DFT results

Within SCAN+rVV10, a (101) film of Nb5Al3 (about 11 Å thick) is found to have a work function of 4.34 eV.